First-principles data

Formula & Space group & Method & Result & expt. \\
\hline
FeCo3Al2 & No. 123 & r2SCAN meta-GGA & density 6.97 g/cm³; energy above competing phases 22 meV/atom; cohesive energy 4.75 eV/atom; states at Fermi level 0.22 per eV per atom & - \\
Hg8Cd7TaTe8S8 & No. 1 & r2SCAN+rVV10 & density 6.69 g/cm³; energy above competing phases 194 meV/atom; cohesive energy 2.45 eV/atom; states at Fermi level 0.10 per eV per atom & - \\
Pd9Tl2Sb & No. 107 & r2SCAN meta-GGA & density 12.50 g/cm³; energy above competing phases 19 meV/atom; cohesive energy 3.91 eV/atom; states at Fermi level 0.49 per eV per atom & - \\
Mn2FeSn3 & No. 65 & r2SCAN meta-GGA & density 7.47 g/cm³; energy above competing phases 18 meV/atom; cohesive energy 3.50 eV/atom; states at Fermi level 0.38 per eV per atom & - \\
AuGeAs & No. 5 & r2SCAN+rVV10 & density 8.95 g/cm³; energy above competing phases 36 meV/atom; cohesive energy 3.72 eV/atom & - \\
Ba4Sb4Se11 & No. 58 & r2SCAN+rVV10 & density 5.50 g/cm³; energy above competing phases -4 meV/atom; cohesive energy 3.85 eV/atom & - \\
LiBiO2 & No. 57 & r2SCAN meta-GGA & density 6.50 g/cm³; energy above competing phases 96 meV/atom; cohesive energy 3.89 eV/atom & - \\
Fe3Ir2 & No. 12 & r2SCAN meta-GGA & density 14.09 g/cm³; energy above competing phases 99 meV/atom; cohesive energy 5.74 eV/atom; states at Fermi level 0.61 per eV per atom & - \\
Sc3RhAl3Ge2 & No. 189 & r2SCAN+rVV10 & density 4.97 g/cm³; energy above competing phases -43 meV/atom; cohesive energy 5.14 eV/atom; states at Fermi level 0.30 per eV per atom & - \\
CaLa2Bi2 & No. 139 & r2SCAN+rVV10 & density 7.06 g/cm³; energy above competing phases 39 meV/atom; cohesive energy 4.20 eV/atom; states at Fermi level 0.53 per eV per atom & - \\
ZrWSi & No. 62 & r2SCAN meta-GGA & density 9.97 g/cm³; energy above competing phases -24 meV/atom; cohesive energy 6.79 eV/atom; states at Fermi level 0.36 per eV per atom & - \\
LaMgNi2 & No. 51 & r2SCAN meta-GGA & density 6.00 g/cm³; energy above competing phases 23 meV/atom; cohesive energy 3.95 eV/atom; states at Fermi level 0.73 per eV per atom & - \\
NbIn & No. 123 & r2SCAN+rVV10 & density 8.96 g/cm³; cohesive energy 4.75 eV/atom; states at Fermi level 0.595 per eV per atom & - \\
RhZr7Ge8O32 & No. 82 & r2SCAN meta-GGA & density 6.07 g/cm³; cohesive energy 6.03 eV/atom & - \\
BaMgF4 & No. 63 & r2SCAN meta-GGA & density 4.65 g/cm³; energy above competing phases 12 meV/atom; cohesive energy 5.21 eV/atom & BaMgF4 (orthorhombic, Cmc21): density = 4.539 g/cm³ (293 K, X-ray density) \\
Co3Pt5 & Cmmm & r2SCAN meta-GGA & density 17.07 g/cm³; energy above competing phases 18 meV/atom; cohesive energy 5.46 eV/atom; states at Fermi level 0.62 per eV per atom & - \\
Sc5MgAl4 & No. 123 & r2SCAN meta-GGA & density 2.98 g/cm³; energy above competing phases 21 meV/atom; cohesive energy 4.01 eV/atom; states at Fermi level 0.48 per eV per atom & - \\
MnP-type IrSi & Pnma & r2SCAN meta-GGA & density 12.95 g/cm³; energy above competing phases -28 meV/atom; cohesive energy 6.61 eV/atom; states at Fermi level 0.35 per eV per atom & density = 13.065 g/cm³ (X-ray) \\
HfNi2B2 & No. 139 & r2SCAN meta-GGA & density 10.46 g/cm³; energy above competing phases 30 meV/atom; cohesive energy 6.29 eV/atom; states at Fermi level 0.50 per eV per atom & - \\
Y4Ag3Ga & No. 166 & r2SCAN meta-GGA & density 6.58 g/cm³; energy above competing phases 17 meV/atom; cohesive energy 3.91 eV/atom; states at Fermi level 0.69 per eV per atom & - \\
alpha-NaFeO2 & - & r2SCAN+U & density 4.33 g/cm³; energy above competing phases -52 meV/atom & NaFeO2 (phase not stated): density = 4.05 g/cm³ \\
Ca3SnV4(PO4)8 & No. 8 & HSE06 hybrid DFT & density 3.37 g/cm³; energy above competing phases 50 meV/atom & - \\
Sc2SnSb & Cmcm & r2SCAN+rVV10 & density 5.63 g/cm³; energy above competing phases 27 meV/atom; cohesive energy 4.58 eV/atom; states at Fermi level 0.37 per eV per atom & - \\
ordered Ga0.75Al0.25P & No. 215 & r2SCAN meta-GGA & density 3.67 g/cm³; energy above competing phases 3 meV/atom; cohesive energy 3.78 eV/atom & - \\